We ran r2SCAN+rVV10 on Mn2ZnSn in Cmcm and found that its volume per atom is 16.3 A^3/atom.